Simulation summary

formula, system, theory, remark, O K-edge XAS peak cross-section (1st of 3 peaks) [Mb], O K-edge absorption cross section at the 2nd of 3 peaks [Mb], O K-edge absorption cross section at the 3rd of 3 peaks [Mb]
InGaZnO4 in the amorphous phase, "O atom (neighbours Ga at 1.89 Å (which has 4 O), Zn at 2.00 Å (4 O), Zn at 2.12 Å (4 O), Zn at 2.13 Å (4 O); 2.41 Å from the defect) at an O vacancy (charge 0; the missing O was bonded to 1 In and 3 Zn; nearest metals In at 1.5 Å, Zn at 2.0 Å, Zn at 2.1 Å, Zn at 2.2 Å and Ga at 3.9 Å), broadened by 1 eV, energy scale aligned to the experimental peak of ZnO", r²SCAN with half a core hole, not checked against measurements; a learned potential made the glass, 1.45, 0.85, 0.51
In2O3 in the amorphous phase, "O atom (neighbours In at 2.01 Å (which has 5 O), In at 2.06 Å (5 O), In at 2.12 Å (6 O); 2.94 Å from the defect) at an O vacancy (charge +2; the missing O was bonded to 4 In; nearest metals In at 2.5 Å, In at 2.6 Å, In at 2.6 Å, In at 2.8 Å and In at 3.3 Å), broadened by 1 eV, energy scale aligned to the experimental peak of ZnO", r²SCAN with a full core hole, not checked against measurements; a learned potential made the glass, 1.10, 0.68, 0.56